Simulation summary

| Formula | System | Theory | Remark | ⁶⁷Zn quadrupole coupling constant (C_Q) [MHz] |
|---|---|---|---|---|
| InGaZnO4 (amorphous) | Zn atom (bonded to 4 O at 1.90 to 2.05 Å), pristine, quenched model 3 | r²SCAN with semicore states | such values missed their lab check; a learned potential made the glass | 21.7 |